DFT results

## Cu3Sn (P63/mmc), (0001) surface, 10.8 Å film
DFT (PBE) results
density of states within about 0.2 eV of the Fermi energy: 0.400 states/eV per atom

## In3AlP4 (P3m1, trigonal), (11-20) surface, 8.1 Å thick film
PBEsol+D3 results
VBM depth below vacuum: 5.4 eV

## ScNbSi4 (Amm2, orthorhombic), (010) surface, 7.3 Å thick film
SevenNet-l3i5 (machine-learned potential) results
E_surf: 1.7 J m-2

## Ga2AlBP4 (Pm)
DFT (PBEsol) results
G_Hill: 59.75 GPa
Young's modulus (Voigt–Reuss–Hill average): 148.5 GPa
energy relative to the composition-weighted average of GaBP2 and GaAlP2 in their Pmc21 forms: 66.12 meV per atom